Calculated properties

With HSE06-D3(BJ), we obtain for the band of the N-H stretch of NH2 bonded to Hf and Si (the lower in wavenumber of 2 such; one mode per cell) at the reacting site after the step N-H* + HfCl4 → N-HfCl3* + HCl on α-cristobalite SiO2(101) with 4.9 NH2 per nm² (1.6 nm² cell) (remark: such values missed their lab check in r2SCAN+rVV10; one of several forms of this termination; the product may have lower forms) a harm. freq. of 3430 cm-1.
With ωB97M-V//ωB97X-D3(BJ), we obtain for gaseous Co(PF3)2 (name: bis(trifluorophosphine)cobalt) (remark: not checked against measurements; the double hybrid and the other functionals disagree) a vertical ionization energy of 7.39 eV and an adiabatic ionization energy of 6.48 eV.
With RPBE//r2SCAN+rVV10, we obtain for the reaction GeH4(g) → GeH3* + H* (dissociative adsorption) at the two atoms of one dimer (bare Ge and bare Ge) on clean Si0.75Ge0.25(001)-(2×1) surface of a layer commensurate with the silicon lattice (−1.0% in-plane strain) (slab model with a 2.36 nm² lateral cell) (remark: not checked against measurements; one random arrangement of the alloy) an adsorption energy before reaction (negative if bound) of 0.13 eV and a ΔE_rxn from the separated reactants to the product of -1.01 eV.
With r2SCAN+rVV10, we obtain for the reaction GeH2(g) → GeH2* (addition to dangling bonds; the Ge atom bridges the two sites) at the two atoms of one dimer (bare Ge and bare Ge) on 2×1-reconstructed Si(001), otherwise Cl-terminated (slab model with a 2.36 nm² lateral cell) (remark: not checked against measurements) a ΔE_rxn from the separated reactants to the product of -2.94 eV.
Calculations on the Se + Sr system (two neutral atoms in free space) (head-on impact, CM-frame energies, lowest electronic state obtained) with scalar-relativistic PBE0 (remark: not checked against measurements) yield a distance of closest approach at 1 eV of 1.973 Å, a distance of closest approach at 3 eV of 1.890 Å, a distance of closest approach at 10 eV of 1.703 Å, a distance of closest approach at 30 eV of 1.442 Å, a distance of closest approach at 100 eV of 1.132 Å and a distance of closest approach at 300 eV of 0.860 Å.
With LAK + Boltzmann transport with a constant mean free path, we obtain for YIrGe [Pnma, #62] (geometry optimized at the r²SCAN level, axis convention b < a < c) (remark: the same calculation in r2SCAN missed its lab check; the mean Hall coefficient's sign depends on the scattering that is assumed) an ordinary Hall effect (OHE) coefficient in a weak a-axis magnetic field at 295 K (negative for electrons) of 5.20 ×10⁻¹⁰ m³/C, a 295 K ordinary Hall coeff. (low field, B along b, − for electrons, + for holes) of 1.95 ×10⁻¹⁰ m³/C, an ordinary weak-field Hall coefficient at 295 K with the field along the c axis (negative for electron-like carriers) of -9.92 ×10⁻¹⁰ m³/C and a low-field ordinary Hall constant at 295 K, averaged over field directions (positive if hole-like) of -0.925 ×10⁻¹⁰ m³/C.
With LDA on r2SCAN+rVV10 geometries, we obtain for a free-standing (100) slab of tetragonal (P42/nmc) ZrO2 with 8 cation layers (indexing cell: 3.6 × 3.6 × 5.2 Å, adsorbate: O (as peroxide), coverage per face: 3 O per 37 Å² cell) (remark: not checked against measurements; it may have no barrier to the lower form; only metastable) a surface energy (mean of both faces, relative to the crystal and free O2 at 0 K) of 1.8 J m-2, an energy with respect to the bulk monoclinic (P21/c) phase and isolated O2 at 0 K of 573.3 meV per cation and a magnitude of the vacuum-level step across the film of 0.00 eV.
With ωB97M-V//ωB97X-D3(BJ), we obtain for the gas-phase dissociation BH2(NHMe)⁺ → BH(NHMe) + H⁺ (remark: not checked against measurements) a 0 K dissociation energy of 8.29 eV.
With PBEsol on r2SCAN geometries, we obtain for vacancy-mediated aluminum diffusion in niobium carbide (NbC) [Fm-3m, #225] (substitutional on the Nb site, paired with V_Nb) (remark: not checked against measurements; the ideal crystal is unstable in this method) a binding energy of the solute–vacancy pair (positive values mean binding) of -0.06 eV.
With r2SCAN-D4//PBE0-D3(BJ), we obtain for the gas-phase reaction Ti(C5Me5)H(OMe)2 → Ti(C5Me5)(OMe) + MeOH (remark: not checked against measurements) an enthalpy of reaction at 298 K of 270.0 kJ mol⁻¹.
With HSE06, we obtain for an As dangling bond (backed by one Al, one Ga and one In) near the interface of Al2O3 on As-terminated In0.5Ga0.5As(001) (0.8 Å into the In0.5Ga0.5As from interface 2, the lower As-terminated (001) face of In0.5Ga0.5As against Al2O3) (remark: one site in one model; one charge is only metastable; the defect moves or rebonds away from this site; the carrier is trapped on other atoms nearby; this method failed its lab check on Si and SiC) a thermodynamic charge transition level ε(+1/0) referenced to the In0.5Ga0.5As valence band maximum of 0.60 eV.
With RPBE on r2SCAN geometries, we obtain for an extra Si atom in amorphous WN (relaxed from the largest voids, mean over sites) (remark: the same calculation in r2SCAN missed its lab check; a learned potential made the glass; single hops understate the barrier to diffusion) a migration barrier of the lowest-energy single hop, relative to its starting site of 1.55 eV and an E_sol at the saddle point of the easiest hop, referenced to bulk Si of 1.71 eV.
Calculations on electron-induced dipolar dissociation (DD) of an isolated AgBr molecule into Ag⁺ and Br⁻ with B2GP-PLYP-D3(BJ)//ωB97X-D3(BJ) (remark: not checked against measurements) yield a 0 K thermochemical threshold energy of 7.06 eV.
Calculations on the reaction B-C + HF → B-F + H-C of one molecule with one B-C bond in amorphous SiBCN with 8% H (modelled as Si28B24N54C8H10) (at one 1.61 Å bond picked as typical, with the attacked B bonded to 2 N and 1 C, and the leaving C to 1 B and 3 Si at angles of 102°, 110° and 132° to the bond, in the product) with r2SCAN+rVV10 (remark: the glass is a bond-switching model) yield a QTAIM charge of the attacked B center of 2.34 e, a Bader effective charge of the departing C atom of -2.12 e, a Bader charge on the F atom of the molecule of -0.86 e and a Bader charge on the transferred H atom of 0.01 e.
With B2GP-PLYP-D3(BJ)//ωB97X-D3(BJ), we obtain for the gas-phase ion-pair formation e⁻ + BiMe2 → BiMe⁺ + CH3⁻ + e⁻ (remark: not checked against measurements) a 0 K thermochemical threshold energy of 9.20 eV.
Calculations on the He + As system (two neutral atoms in free space) (lowest state found, referenced to the free atoms) with scalar-relativistic CCSD(T) (remark: not checked against measurements) yield a potential energy of interaction with the atoms 0.3 Å apart of 553.5 eV, a potential energy of interaction with the atoms 0.35 Å apart of 384.3 eV, a potential energy of interaction with the atoms 0.4 Å apart of 279.1 eV, a potential energy of interaction with the atoms 0.45 Å apart of 209.4 eV, a potential energy of interaction with the atoms 0.5 Å apart of 160.0 eV and a potential energy of interaction with the atoms 0.6 Å apart of 95.14 eV.
With r2SCAN+rVV10, we obtain for a Sn atom (bonded to 4 Mo of the surface) of reacted SnCl4 (split into Sn (on Mo) and 4 × Cl (on Mo)) on pristine Mo(110) (surface coverage 0.89 nm⁻²) (remark: other products may be lower) a d_min(Sn_ads–Mo_surf) of 2.72 Å, a longest adsorbate–surface Sn–Mo bond of 3.09 Å and a vertical distance above the highest heavy atom of the adsorbate-free surface of 2.3 Å.
Calculations on a metal with a share of the trapped electrons at an O vacancy holding one H (charge -1; with two electrons trapped on metals) in amorphous In-Ga-Zn oxide (In:Ga:Zn = 4:2:3) with LAK on r2SCAN geometries (remark: such values missed their lab check, which had only other elements; a learned potential made the glass; most sites may ionize in a larger cell; some sites include a lasting rearrangement of the glass; most sites are probably less stable than at charge +1) yield a ¹¹⁵In C_Q magnitude (mean of 18 In sites) of 269 MHz, a magnitude of the ¹¹⁵In NQCC C_Q, lowest of 18 In-occupied sites of 138 MHz, a maximum magnitude of the ¹¹⁵In quadrupolar coupling constant C_Q over 18 In sites of 465 MHz, a SD (1σ) of abs(C_Q) for ¹¹⁵In over 18 In sites of 84 MHz, a ¹¹⁵In C_Q magnitude (mean of the 6 sites with 3 O neighbors) of 310 MHz and a size of the quadrupole coupling C_Q of ¹¹⁵In (mean over the 3 sites where it's bonded to 3 O and 1 H) of 295 MHz.
With r2SCAN+rVV10, we obtain for (0001)-oriented wurtzite GaN between short-circuited oxygen-terminated IrO2(101) electrodes (8-cation-layer single-domain film, rutile-type IrO2 coherently strained to it) (remark: not checked against measurements; the electrode is strained by up to 5.6%; an interface reacted) an out-of-plane electric field E_film (negative if opposed to the polarization P) of 3.5 MV/cm.
With harmonic transition-state theory on optB88-vdW//rev-vdW-DF2, we obtain for the reaction SiI2N(C(CH3)(NCH3))(CH3)* → SiIN(C(CH3)(NCH3))(CH3)* + I* on Sc/Si-terminated ScSi(010) (axes c < a < b) (remark: the same calculation in rev-vdW-DF2 missed its lab check on barriers; the program warned about an electronic state; the saddle is mainly another motion than the bond's breaking) a log10 k_fwd (s⁻¹) at 200 °C of 12.2, a log10 k_fwd (s⁻¹) at 300 °C of 12.2, a log10 k_fwd (s⁻¹) at 400 °C of 12.3 and a log10 kb (s⁻¹ per site, unit coverages) at 300 °C of -3.3.
Calculations on Ta3Be2 [P4/mbm] ((001) top surface, current in that plane and perpendicular to [100], single crystal with fully diffuse surfaces) with r2SCAN + a Boltzmann size-effect model (remark: not checked against measurements; its bulk resistivity comes from a calculation that missed its lab check; the phonons aren't converged) yield a thin-film resistivity at 295 K and 5 nm thickness of 50.6 μΩ cm, a thin-film resistivity at 295 K and 10 nm thickness of 44.3 μΩ cm and a thin-film resistivity at 295 K and 20 nm thickness of 41.2 μΩ cm.
With r2SCAN, we obtain for Hf0.5Zr0.5O2 + 3.12 at.% Lu + 3.12 at.% Ta (cation basis), orthorhombic Pbca, antipolar (fully relaxed, single Hf15Zr15LuTaO64 SQS) (remark: not checked against measurements) a smallest of the three pseudocubic lattice parameters of 5.026 Å, an intermediate axis length of the pseudocubic unit cell of 5.082 Å and a length of the longest pseudocubic cell edge of 5.249 Å.
With HSE06, we obtain for C on Si's site near the interface of SiO2 on 4H-SiC(1-100) (2.0 Å into the 4H-SiC from interface 1, at a site bonded to 4 C) (remark: one site in one model; this method missed its lab check) an effective Hubbard correlation energy U of the defect at charge 0 of 2.64 eV and an effective Hubbard correlation energy U of the defect at charge -1 of 0.43 eV.
With harmonic transition-state theory on r2SCAN+rVV10//rev-vdW-DF2, we obtain for the reaction Ti(N(CH3)2)2(NH)Cl* → Ti(N(CH3)2)2(HCl)N* on N/Ti-terminated TiN(100) (remark: the same calculation in rev-vdW-DF2 missed its lab check on barriers; probably too high; no saddle, and the path may rise further) a log10 k_fwd (s⁻¹) at 200 °C of -42.6, a log10 k_fwd (s⁻¹) at 300 °C of -32.4 and a log10 k_fwd (s⁻¹) at 400 °C of -25.1.